DFT results

According to r2SCAN+rVV10, monoclinic SrZrGeO₅ (C2/c) has a bulk modulus B0 of 110 GPa.
According to DFT-r2SCAN, hexagonal BaCo₂Al₉ (P6/mmm) has a bulk modulus B0 of 90 GPa.
At the DFT-r2SCAN level, BaAl2Ge2 (P-3m1) shows a bulk modulus B0 of 57 GPa.
According to DFT-r2SCAN, ilmenite-type CuVO3 (R-3) has a bulk modulus B0 of 168 GPa.
According to DFT-r2SCAN, tetragonal Ti₄H₉ (I4/mmm) has a bulk modulus B0 of 151 GPa.
According to DFT-r2SCAN, orthorhombic LiVN₂ (Pna2₁) has a bulk modulus B0 of 87 GPa.
According to DFT-r2SCAN, Fe5SiB2 (I4/mcm) has a bulk modulus B0 of 205 GPa.
At the r2SCAN+U level, tetragonal ZrMoO₄ (I4₁/amd) shows a bulk modulus B0 of 271 GPa.